{"formula": "diamond cubic Si", "sg": "Fd-3m", "case": "Zn on Si's site next to Zn on Si's site, charge -1, spin 1/2, about C2h symmetry, nucleus: Si with 4 Si at 2.34 to 2.36 Å, 2.34 Å from the atom with the most spin, mean of 4 alike", "xc": "r2SCAN on HSE06 geometries", "remark": "probably depends on the cell's size; the isotropic part lacks core polarization", "isotropic ²⁹Si hyperfine coupling a [MHz]": -1.28, "axial ²⁹Si hyperfine coupling b (A∥ = a + 2b) [MHz]": -2.28}